{"compound": "aminated m-HfO2(001) with 3.8 bridging NH2/nm² and 3.8 bridging OH/nm²", "system": "reaction N-H* + Ru(tmm)(CO)3 → N-Ru(CO)3(tmm·H)* (Ru(tmm)(CO)3 = tricarbonyl(trimethylenemethane)ruthenium), 1.06 nm² supercell", "method": "HSE06-D3(BJ)//r2SCAN+rVV10", "remark": "not checked against measurements; the slab has a lower form", "adsorbed-product state energy with respect to the isolated reactants [eV]": 0.08}